SnCr₃ (space group Pm3̄n, cubic)
functional: PBEsol+DMFT
largest lasting moment of a d shell in the paramagnet: 0.375 μB
largest instantaneous moment of a d shell: 2.094 μB
mass enhancement of the quasiparticles: 1.446

Au₉MnHf₂ (space group P4/mmm, tetragonal)
functional: PBEsol+DMFT
largest lasting moment of a d shell in the paramagnet: 3.760 μB
largest instantaneous moment of a d shell: 3.818 μB

Ni5PdGe3 (space group Amm2)
functional: PBEsol+DMFT
largest lasting moment of a d shell in the paramagnet: 0.044 μB
largest instantaneous moment of a d shell: 0.978 μB
mass enhancement of the quasiparticles: 1.249

NiMnSeS (space group Pmm2, orthorhombic), ε = +2% along [010], all other strain components zero
functional: PBEsol+DMFT
largest lasting moment of a d shell in the paramagnet: 1.632 μB
largest instantaneous moment of a d shell: 2.593 μB
mass enhancement of the quasiparticles: 2.411